Simulation summary

Cu7Al2Ga2 (space group P-6m2) was studied in PBE, where its volume equals 13.6 Å³ per atom.
Within SevenNet-l3i5 (machine-learned potential), AgHf$_2$InO$_6$ (space group P4/mmm) is found to have a volume of 13.6 Å³ per atom.
Within SevenNet-0 (machine-learned potential), Be$_3$O$_3$SZn (space group Pm) is found to have a volume of 10.1 Å³ per atom.
HfO$_6$Zr$_2$ (space group C2) was studied in revPBE, where its volume equals 25.5 Å³ per atom.